First-principles data

## Ni₅Co₂SiGe₃ in P3m1, No. 156
WC results
remark: doubtful: it includes the strain energy of another functional's geometry
formation energy per atom: -0.26 eV per atom

## ScGaBr₆ in Fm3̄m, No. 225
LAK results
formation energy per atom: -1.31 eV per atom

## Sr₃Mg₂Li₂As₄ in P3̄m1, No. 164
r2SCAN+rVV10 results
formation energy per atom: -1.19 eV per atom

## Zr₃GaC in Cmcm, No. 63
GGA-PBEsol results
formation energy per atom: -0.74 eV per atom

## RbNa₂Bi in Pmmn, No. 59
GGA-PBEsol results
formation energy per atom: -0.37 eV per atom

## Fr₃RbCu₄ in Pmmm, No. 47
PET-MAD-S 1.6 (machine-learned potential) results
formation energy per atom: 0.61 eV per atom

## Cd2HgZn2Te5 in I-4m2
r²SCAN results
formation energy per atom: -0.48 eV per atom

## TiW₃S₇Te in P3m1, No. 156
r2SCAN+D3(BJ) results
formation energy per atom: -0.95 eV per atom

## Al₅NAs₂Bi₂ in R3m, No. 160
PET-OMat-S (machine-learned potential) results
formation energy per atom: -0.05 eV per atom

## RbCsAg₂Te₂ in P3̄m1, No. 164
r2SCAN+rVV10 results
remark: doubtful: it includes the strain energy of another functional's geometry
formation energy per atom: -0.76 eV per atom

## Hf₂ZnAl in P4/mmm, No. 123
GGA-PBEsol results
formation energy per atom: -0.28 eV per atom

## Sc2Te in P-3m1
HSE results
remark: doubtful: it includes the strain energy of another functional's geometry
formation energy per atom: -0.67 eV per atom

## TiW₂Mn in P4/nmm, No. 129
GGA-PBEsol results
formation energy per atom: -0.13 eV per atom

## Hf4N3 in C2/m
HSE results
formation energy per atom: -1.55 eV per atom

## LaPtGaN in P4/nmm, No. 129
HSE results
remark: doubtful: it includes the strain energy of another functional's geometry
formation energy per atom: -1.13 eV per atom

## NaHg in Pm-3m
PET-OMAD-S (machine-learned potential) results
formation energy per atom: -0.23 eV per atom
experiment: NaHg (Cmcm): formation enthalpy = -43 kJ/mol (298 K)

## BaIrPtSe₆ in P312, No. 149
r²SCAN results
formation energy per atom: -0.57 eV per atom

## ordered Sn₀.₈₇₅Si₀.₁₂₅ in P4̄m2, No. 115
GGA-PBEsol results
formation energy per atom: 0.06 eV per atom

## Cd4OTe3 in P3m1
TM results
formation energy per atom: -0.35 eV per atom

## Pt4RhCu5 in C2/m
r²SCAN results
formation energy per atom: -0.11 eV per atom

## BaAu₄Bi₄ in I4/m, No. 87
PBEsol+D3(BJ) results
remark: doubtful: it includes the strain energy of another functional's geometry
formation energy per atom: -0.22 eV per atom

## NbWAl2Rh2 in Imm2
HSE results
formation energy per atom: -0.52 eV per atom

## CN2OS2 in P212121
rev-vdW-DF2 results
formation energy per atom: 0.09 eV per atom

## ordered Ge₀.₅Si₂.₅N₄ in F4̄3m, No. 216
AM05 results
remark: doubtful: it includes the strain energy of another functional's geometry
formation energy per atom: -0.94 eV per atom